First-principles data

When Co3Be2Ge (space group #164) is calculated with r2SCAN, the Vzz(Be) is 0.04 ×10²¹ V/m², the (Vxx − Vyy)/Vzz at the Be site is 0.00, the modulus of the beryllium nuclear quadrupole coupling e²Qq/h is 0.052 MHz, the highest NQR transition frequency for Be is 0.026 MHz, the Vzz(Ge) is 0.40 ×10²¹ V/m² and the (Vxx − Vyy)/Vzz at the Ge site is 0.00. We ran r2SCAN on YPtAu2 (space group I4/mmm) and found that its Vzz(Y) is 0.51 ×10²¹ V/m² and its (Vxx − Vyy)/Vzz at the Y site is 0.00. When Ag2ScF6 (space group #58) is calculated with r2SCAN, the Vzz(Ag) is -8.77 ×10²¹ V/m², the (Vxx − Vyy)/Vzz at the Ag site is 0.45, the Vzz(Sc) is 2.54 ×10²¹ V/m², the (Vxx − Vyy)/Vzz at the Sc site is 0.06, the modulus of the scandium nuclear quadrupole coupling e²Qq/h is 13.5 MHz and the highest NQR transition frequency for Sc is 2.89 MHz. When Sb(SO4)2 (space group #164) is calculated with r2SCAN+rVV10, the Vzz(Sb) is 5.87 ×10²¹ V/m², the (Vxx − Vyy)/Vzz at the Sb site is 0.00, the modulus of the antimony nuclear quadrupole coupling e²Qq/h is 77.1 MHz, the highest NQR transition frequency for Sb is 23.1 MHz, the Vzz(S) is -5.51 ×10²¹ V/m² and the (Vxx − Vyy)/Vzz at the S site is 0.00.